Simulation summary

[DFT-r2SCAN] TaNiPtCu in No. 119: wavelength of the reflectance dip = 440 nm, dip reflectance = 50 %